Computed values

compound, symmetry, system, method, remark, result
FeCoNi, "P2/m, No. 10", -0.8% axial strain in the [001] direction, PBE, -, lattice constant a 4.366 Å; b 2.509 Å; cell parameter along the c axis 6.092 Å; theoretical density 8.632 g/cm3; average nearest-neighbor distance ⟨dNN⟩ 2.478 Å; shortest bond length from Fe to its first coordination sphere 2.469 Å
double perovskite Ba₂ScNbO₆, -, -, PBE, -, theoretical band gap 2.72 eV
CrZn₃As₂Cl₂, "Cmm2, No. 35", -, LDA, doubtful: it includes the strain energy of another functional's geometry, E_f -0.27 eV/atom
CuBiS2, Pnma, +3.6% biaxial strain in the (001) plane, RPBE, -, conduction-band effective mass 0.37 m₀